Computed values

compound & symmetry & method & abs. cross section per particle volume (small sphere in water, 400–700 nm) [μm²/μm³] & abs. cross section per particle volume (small sphere in water, 700–1350 nm) [μm²/μm³] \\
\hline
Y$_{4}$Ir$_{2}$Ag & #166 & DFT (r2SCAN) & 21 & 7.6 \\
CrMnFeAs & F-43m & DFT (r2SCAN) & 8.0 & 2.7 \\
CuZn$_{4}$ & #8 & DFT (r2SCAN) & 13 & 3.2 \\
Sc$_{3}$Ni$_{4}$As$_{4}$ & #71 & DFT (r2SCAN) & 14 & 4.9 \\
MnCoB$_{2}$ & #38 & DFT (r2SCAN) & 15 & 5.9 \\
IrPt & P4/nmm & DFT (r2SCAN) & 8.1 & 1.5 \\
LaTiN$_{2}$ & #59 & DFT (r2SCAN) & 17 & 12 \\
Au$_{2}$SiTe$_{3}$ & #44 & r2SCAN+rVV10 & 11 & 5.9 \\